DFT results

Compound, Space group, Method, Remark, Directional harmonic mean hole mass ⟨1/m_h*⟩⁻¹ [m_0]
Sr3CoC3P3, P6_3/m, HSE, doubtful, 1.456
Y6Ga2SeS11, Cm, GGA-PBEsol, doubtful, 0.535